Compound, Symmetry, System, Method, Remark, Result
BaTb₂S₄, No. 62, "Tb-site Mg (Mg_Tb), on the 4c site with fractional coordinates (0.07, 0.25, 0.39)", DFT-HSE06, 4f levels left out, transition level above valence band (+1/-1) 0.58 eV; transition level below conduction band (+1/-1) 2.00 eV
Al2SiTe, I-42d, Mn on Al's site, DFT-HSE06, -, transition level above valence band (0/-1) 0.66 eV; transition level below conduction band (0/-1) 0.93 eV
ScAsS₃, No. 62, H interstitial defect (Hᵢ), r2SCAN+rVV10 with HSE06 band edges, -, transition level above valence band (+1/-1) 1.42 eV; transition level below conduction band (+1/-1) 0.17 eV
ordered Hf₀.₅Zr₀.₅O₂, No. 7, "La–La complex (La_Hf–La_Hf), ordered mixed crystal", DFT-HSE06, the host may rearrange around La_Hf–La_Hf(+2); the host may rearrange around La_Hf–La_Hf(0); La_Hf–La_Hf can rearrange into a lower defect, transition level above valence band (+2/0) 0.54 eV; transition level below conduction band (+2/0) 5.05 eV
SbAsTeSe₂, No. 160, As vacancy defect (Vac_As), r2SCAN+rVV10 with HSE06 band edges, -, transition level above valence band (0/-1) 0.00 eV; transition level below conduction band (0/-1) 0.48 eV; transition level above valence band (-1/-2) 0.00 eV; transition level below conduction band (-1/-2) 0.48 eV; transition level above valence band (-2/-3) 0.01 eV; transition level below conduction band (-2/-3) 0.47 eV
YBS₃O₁₂, No. 15, Y interstitial (Yᵢ), r2SCAN with HSE06 band edges, -, transition level above valence band (+3/+1) 2.76 eV; transition level below conduction band (+3/+1) 4.81 eV; transition level above valence band (-2/-3) 6.92 eV; transition level below conduction band (-2/-3) 0.65 eV
Ba5P2O2, Ima2, "O vacancy, site 4a at 0 0 0.4", r2SCAN+rVV10 with HSE06 band edges, -, transition level above valence band (0/-1) 1.72 eV; transition level below conduction band (0/-1) 0.15 eV
SrY2O4, Pnma, interstitial Y, DD-RSH-CAM, -, transition level above valence band (+3/+2) 5.62 eV; transition level below conduction band (+3/+2) 1.20 eV; transition level above valence band (+2/+1) 5.63 eV; transition level below conduction band (+2/+1) 1.19 eV; transition level above valence band (+1/0) 5.64 eV; transition level below conduction band (+1/0) 1.17 eV
Bi2O3, P-421c, "N on O's site, site 4d at 0 0.5 0.4", r2SCAN with HSE06 band edges, -, transition level above valence band (+3/+2) 0.78 eV; transition level below conduction band (+3/+2) 1.90 eV
ferroelectric orthorhombic hafnium dioxide, -, Zr–La complex (Zr_Hf–La_Hf), DFT-HSE06, the host may rearrange around La_Hf–Zr_Hf(+1); the host may rearrange around La_Hf–Zr_Hf(+2), transition level above valence band (+2/+1) 0.40 eV; transition level below conduction band (+2/+1) 5.68 eV
Mg₃Si₆P₈, No. 212, Si vacancy defect (Vac_Si), r2SCAN with HSE06 band edges, further charges may be stable, transition level above valence band (+2/+1) 0.39 eV; transition level below conduction band (+2/+1) 2.30 eV; transition level above valence band (+1/0) 0.81 eV; transition level below conduction band (+1/0) 1.87 eV; transition level above valence band (0/-2) 2.05 eV; transition level below conduction band (0/-2) 0.64 eV
silver metagermanate (Ag₂GeO₃), No. 19, Ag interstitial (Agᵢ), r2SCAN with HSE06 band edges, -, transition level above valence band (+1/0) 1.23 eV; transition level below conduction band (+1/0) 0.08 eV
BaPr₂Sc₂O₇, No. 136, Pr-on-Ba antisite (Pr_Ba), r2SCAN with HSE06 band edges, further charges may be stable; 4f levels left out, transition level above valence band (+1/0) 5.15 eV; transition level below conduction band (+1/0) 0.03 eV
AgZn₂AlSe₄, No. 121, Ag vacancy defect (Vac_Ag), DFT-HSE06, further charges may be stable, transition level above valence band (+1/-1) 0.19 eV; transition level below conduction band (+1/-1) 2.02 eV
chalcopyrite GaSb₀.₅As₀.₅, -, Sb-site C (C_Sb), r2SCAN+rVV10 with HSE06 band edges, -, transition level above valence band (0/-1) 0.01 eV; transition level below conduction band (0/-1) 1.05 eV
Ba4Hf3O10, I4/mmm, interstitial H, r2SCAN with HSE06 band edges, -, transition level above valence band (+1/-1) 3.25 eV; transition level below conduction band (+1/-1) 1.94 eV
BiCuS₂, No. 62, Cu-site Ni (Ni_Cu), r2SCAN+rVV10 with HSE06 band edges, -, transition level above valence band (+1/0) 0.63 eV; transition level below conduction band (+1/0) 0.67 eV; transition level above valence band (0/-1) 1.05 eV; transition level below conduction band (0/-1) 0.25 eV
HfS3, P21/m, "P on S's site, site 2e at 0.03 0.25 0.83", r2SCAN+rVV10 with HSE06 band edges, -, transition level above valence band (+3/+2) 0.21 eV; transition level below conduction band (+3/+2) 1.76 eV; transition level above valence band (+2/+1) 0.42 eV; transition level below conduction band (+2/+1) 1.55 eV; transition level above valence band (+1/0) 1.01 eV; transition level below conduction band (+1/0) 0.96 eV
W₃Se₄S₂, No. 187, S vacancy defect (Vac_S), DD-RSH-CAM, "further charges may be stable; The perfect crystal gains by a distortion that a defect or a carrier set off in another calculation, so it is probably unstable at 0 K, and these numbers are for the undistorted form", transition level above valence band (0/-1) 1.02 eV; transition level below conduction band (0/-1) 0.15 eV
HgCdTe2, P-4m2, In on Cd's site, DFT-HSE06, -, transition level above valence band (+1/0) 0.72 eV; transition level below conduction band (+1/0) 0.00 eV
Ba2SrO3, Immm, "O vacancy, site 4j at 0.5 0 0.15", r2SCAN with HSE06 band edges, further charges may be stable, transition level above valence band (+2/+1) 2.21 eV; transition level below conduction band (+2/+1) 1.33 eV
Ag₂HgGeSe₃S, No. 8, "Se vacancy defect (Vac_Se), 2a (0.68, 0, 0.22)", r2SCAN+rVV10 with HSE06 band edges, further charges may be stable, transition level above valence band (+2/0) 0.30 eV; transition level below conduction band (+2/0) 0.53 eV
Cu₃GaAl₂Se₆, No. 5, Ga-site Mg (Mg_Ga), DFT-HSE06, -, transition level above valence band (0/-1) 0.08 eV; transition level below conduction band (0/-1) 1.83 eV
AgCuAl2Te4, I-4, Ag vacancy, r2SCAN+rVV10 with HSE06 band edges, -, transition level above valence band (0/-1) 0.08 eV; transition level below conduction band (0/-1) 2.04 eV